Computed values

1. CH3CH(CH3)O-covered Si/Ti-terminated C54-TiSi2(131) (a < b < c setting), in-plane cell area 1.11 nm²: rev-vdW-DF2 (remark: not checked against measurements; the surface itself rearranges; at best metastable in rev-vdW-DF2; a forced packing, past saturation; may be far too high, as forms that rebuild the surface were set aside) ΔEf per adsorbate at θ = 7.2 nm⁻² (ref. CH4(g), H2O(g), H2(g)) 2.10 eV
2. β-Si3N4 (space group P63/m), interstitial H, net spin 1 μB at charge 0 and 0 μB at charge -1, in a metastable form at charge -1: DFT-r2SCAN (remark: one charge is never the lowest (negative U)) generalised configuration coordinate offset ΔQ between the 0 and -1 charge states 2.93 amu^½ Å, max. atomic displacement, 0/-1 0.73 Å
3. one Al atom on free-standing pristine graphene, at 2% biaxial tension: HSE06+rVV10 on r2SCAN+rVV10 geometries (remark: the same calculation in r2SCAN+rVV10 missed its lab check; may not be converged) adsorption energy at the most stable site, relative to the isolated atom (positive = bound) 1.30 eV, transition-state energy for penetration relative to the free atom 7.43 eV
4. H-covered Si(001)-2×1, with its top layer of Ge, reaction H* + H* → H2(g) (recombinative desorption) at the two atoms of one dimer (Ge-H and Ge-H), 2.36 nm² cell: transition-state theory on ωB97M-V//r2SCAN+rVV10 (remark: r2SCAN+rVV10 missed its lab check on barriers) base-10 logarithm of the barrier-crossing rate constant in s⁻¹ at 400 °C -5.3, base-10 logarithm of the barrier-crossing rate constant in s⁻¹ at 600 °C -0.9, base-10 logarithm of the barrier-crossing rate constant in s⁻¹ at 800 °C 1.8, base-10 logarithm of the barrier-crossing rate constant in s⁻¹ at 1000 °C 3.7
5. bilayer SnSe2 (antiparallel, midway between AbC AcB and AbC BaC), 4 GPa pressure applied perpendicular to the layers, first letter is the lowest site, anion sites in capitals: rev-vdW-DF2 (remark: not checked against measurements; sensitive to the choice of valence shells) ΔE (ΔH) relative to AbC AcB stacking 70.28 meV per unit cell, van der Waals gap (distance between facing atomic planes) 2.564 Å
6. monoclinic hafnium dioxide (space group P21/c), Sn_{Hf} defect, net magnetization 0 μB (q = 0), 1 μB (q = -1): DFT-r2SCAN (remark: one charge is never the lowest (negative U); the host also self-traps holes; such energies were too low in their lab check) vertical optical emission energy, defect to valence band, charge -1 before capture 2.80 eV
7. the gas-phase dissociative electron attachment e⁻ + AlMeCl2 → AlCl2⁻ + CH3: ωB97M-V//ωB97X-D3(BJ) (remark: not checked against measurements) thermochemical threshold at 0 K 1.23 eV
8. copper on the Ni sublattice at the Σ3 (112)[1-10] symmetric tilt grain boundary in NiAl with the CsCl structure, areal solute density 1.24 atoms/nm²: DFT-r2SCAN smallest distance between an copper atom and any nickel atom 2.47 Å, smallest distance between an copper atom and any aluminum atom 2.48 Å, segregation-induced normal expansion of the grain boundary, relative to the undecorated boundary 0.00 Å